* RuGeSi (space group P4/nmm), (001)-oriented surface, 21.5 Å film: DFT (PBEsol) work function 4.77 eV
* Mo₂Y₂Ge₂C, (100)-cut slab, about 9 Å thick (on the ordered crystal's own axes), with Nb for the outermost Mo: DFT (r2SCAN) work function 3.38 eV
* GaCuTi₄N₂ (space group P6̄m2), (112̄0)-oriented surface, 5.9 Å film: DFT (PBEsol) work function 3.25 eV
* Ag₂AsSe₃ (space group Imm2), (010)-oriented surface, 6.0 Å film: SG4 (remark: doubtful) work function 5.14 eV
* CuCo₄Sc₅ (space group P4/mmm), (110)-oriented surface, 6.5 Å film: optB88-vdW work function 3.39 eV
* AgPd (space group P6̄m2), (112̄0)-oriented surface, 8.4 Å film: DFT (PBEsol) work function 4.66 eV
* Ni₃PtSc₄ (space group R3̄m), (112̄0)-oriented surface, 11.2 Å film: DFT (r2SCAN) work function 3.59 eV
* SnNi₂LaP (space group P4/nmm), (100)-oriented surface, 10.6 Å film: vdW-DF-cx work function 3.57 eV